{"formula": "In-Ga-Zn oxide (amorphous, 3:2:1 metal atomic ratio)", "case": "In atom (bonded to 6 O; 3.31 Å from the defect) at interstitial H (charge -1; as H on metal; nearest metals In at 1.8 Å, In at 1.9 Å, Zn at 3.0 Å, In at 3.2 Å and Ga at 3.2 Å)", "xc": "HSE06 on r2SCAN geometries", "remark": "such values missed their lab check, which had only other elements; a learned potential made the glass; usually not the lowest form at this charge; includes a lasting rearrangement of the glass; the sign means little, as η is near 1", "C_Q(¹¹⁵In) [MHz]": -316}